DFT results

crystal & space group & case & method & remark & result \\
\hline
tetragonal SnHfSrBaO6 & #82 & - & PBE & without LO-TO splitting & highest zone-center phonon 753 cm-1 \\
cubic AlBiO3 & - & under 6 GPa & PBEsol & - & volume 10.3 Å³/atom \\
Fe2OSe & R-3m & - & r2SCAN & not the ground state & magnetic moment 1.85 μB/atom \\
orthorhombic disilicon dinitride oxide & #36 & +2.4% [100] uniaxial strain & LDA & without LO-TO splitting & highest zone-center phonon 1043 cm-1 \\